Simulation summary

Compound  Symmetry  Case  Functional  Remark  Result  experiment
rhombohedral GST124  -  (10-11) surface, 3.7 Å thick layer  r²SCAN  doubtful  density of states within about 0.2 eV of the Fermi level 0.465 states/eV per atom  -
monoclinic InGa2ScO6  #8  -  PBE  -  theoretical band gap 2.00 eV  -
rhombohedral GdEuO2  #160  (11-20) surface, 5.7 Å thick layer  PBE  -  work function 2.56 eV  -
monoclinic ScGaO3  #12  (1 0 0) surface, 6.3 Å thick layer  PBE  -  mean distance to the nearest neighbour 1.900 Å; distance between the film's outermost nuclei 4.199 Å; shortest distance between two atoms 1.853 Å  -
R-niobium pentoxide  -  (1 0 0) surface, 12.9 Å thick layer  revPBE  -  electron affinity 4.15 eV  Nb2O5 (phase not stated): electron affinity = 4.33 eV
Hf2CN  Pmmn  (010) surface, 6.8 Å film  PBEsol  -  surface energy 1.85 J/m2  -
In2SiS  R3m  neutral S vacancy, 28-atom cell, from the pure elements  LDA  -  formation energy 2.26 eV  -
MoSSe  P3m1  sheet, 1 layer  PBE+D3(BJ)  -  cleavage energy 0.55 J/m2  -
cubic ScGa  #221  -  r²SCAN  -  density of states within about 0.2 eV of the Fermi level 0.421 states/eV per atom; mean Fermi velocity 4.489 10⁵ m/s  -
trigonal Pt3SSe5  #156  phosphorus-for-sulfur substitution, 1 in every 4 substituted  GFN1-xTB (tight binding)  -  density of states within about 0.4 eV of the Fermi level 0.327 states/eV per atom  -
corderoite (Hg3S2Cl2)  I213  Se substituting for Cl, 12.5% Se  r²SCANh  -  theoretical gap between filled and empty levels 1.558 eV; net spin moment of the cell 1 μB; largest spin moment on one atom 0.485 μB  -
NiAs-type nickel bismuthide  #194  (10-10) surface, 14.5 Å thick layer  PBE+rVV10L  doubtful: it includes the strain energy of another functional's geometry  surface energy 0.91 J/m2  -